4H-silicon carbide, Si-site Mg (MgSi), 4H host, defect with charge -2 and trigonal C3v symmetry by PBEsol at r2SCAN's lattice → mean Mg–C distance (defect Mg to 4 C neighbours) 2.082 Å